Simulation summary

crystal, symmetry, system, functional, remark, result, measured
rhombohedral Al1 In3 O6, R3, -, SevenNet-l3i5 (machine-learned potential), -, Voigt–Reuss–Hill shear modulus 71.66 GPa; Hill-averaged Young's modulus 187.7 GPa; second-order elastic constant C11 294.1 GPa; second-order elastic constant C12 143.7 GPa; second-order elastic constant C13 99.96 GPa; second-order elastic constant C33 227.6 GPa, -
monoclinic Fe2 Ge1 Si1, P21, -, MACE-MPA-0 (machine-learned potential), -, cell volume per atom 11.7 Å³/atom, -
orthorhombic Ge1 Si1 W1, Cmmm, "(100) facet, 7.0 Å thick layer", vdW-DF2, -, density of states N(E) averaged over approximately EF ± 0.2 eV 0.642 states/eV per atom, -
rhombohedral Ca2 P1, R-3m, "(11-20) facet, 14.6 Å thick layer", PBE, -, ⟨dNN⟩ 2.786 Å; slab thickness d between the centres of the outermost atoms 12.71 Å; min. internuclear distance 2.694 Å, -
trigonal Al5 Ga1 N6, P31m, "(10-10) facet, 14.1 Å thick layer", r²SCAN, -, electron affinity χ 2.51 eV, -
In8Ga4PNSb10, P3m1, -, PBE0+D3(BJ)-ATM, -, theoretical energy gap 0.00 eV, -
cubic Cd1 O1, Fm-3m, "(001) facet, 14.1 Å thick layer", r2SCAN+D3(BJ), doubtful: it includes the strain energy of another functional's geometry, surface energy per unit area 0.99 J m⁻², "Cd1 O1 (Fm-3m): mean surface energy = 0.5 J/m² (rough surface enthalpy from heat of dissolution of powder, heat of solution calorimetry)"
tetragonal Cu1 O2 Sn1, P4mm, "sheet, 2 ML", PBE+D3(BJ), -, energy of cleavage 0.43 J m⁻², -